Computed values

| Crystal | Case | Method | Remark | Oxygen-17 quadrupolar coupling C_Q [MHz] | EFG tensor asymmetry |
|---|---|---|---|---|---|
| In-Ga-Zn oxide (amorphous, 1:4:1 metal atomic ratio) | O atom (bonded to 3 Ga at 1.89 Å), defect-free, quenched sample 6 | r2SCAN | such values missed their lab check; a learned potential made the glass | 6.21 | 0.24 |